| crystal | theory | Zn-H distance (centre to ligand) [Å] | Zn-Br distance (centre to ligand) [Å] | intrinsic atomic orbital charge on the central Zn [e] | Bader charge on the central Zn [e] | distance between the two central atoms [Å] |
|---|---|---|---|---|---|---|
| gaseous [ZnHBr]2 | PBE0-D3(BJ) | 1.524 | 2.442 | 1.16 | 0.87 | 3.315 |